Simulation summary

With transition-state theory on optB88-vdW//r²SCAN+rVV10 (no better than guessing on published processes), we obtain for the initial uptake of bis(ethylcyclopentadienyl)ruthenium with no inhibitor on bare NiSi(010), in the setting Pnma, whose b is the shortest axis versus methylated amorphous SiO2 (a model of SiOCH), with 2.8 Si-CH3 and 1.4 OH per nm² (precursor at 10 Pa) (remark: r2SCAN+rVV10 missed its lab check on sticking probabilities; first steps on ideal surfaces, not a film's selectivity; one patch of a glass that a learned potential made; the slab has a lower form; the slab may have a lower form; this approach missed its lab check on selectivity; uptake on NiSi(010) may be too high; uptake on SiOCH may be too high) a log10(rate on NiSi(010) / rate on SiOCH) at 250 °C of 14.7 and a log10(rate on NiSi(010) / rate on SiOCH) at 350 °C of 12.4.